AlScO3 (R3c) | r2SCAN meta-GGA | ΔHf -3.53 eV per atom
MnCdOF2 (Cc) | r2SCAN+U | ΔHf -2.25 eV per atom
Cr2MnO6 (P42/mnm) | DFT (PBE) | ΔHf -1.81 eV per atom
wurtzite-derived MoZn3N4 | r2SCAN meta-GGA | ΔHf -0.36 eV per atom
Mn6RhGa (P4/mmm) | r2SCAN meta-GGA | ΔHf -0.24 eV per atom
Ti3O4 (Cmcm) | r2SCAN meta-GGA | ΔHf -2.99 eV per atom
Mg2Hf7Os3Rh6 (P-3m1) | DFT (PBE) | ΔHf -0.76 eV per atom
CaCu(CO3)2 (P-1) | r2SCAN meta-GGA | ΔHf -1.79 eV per atom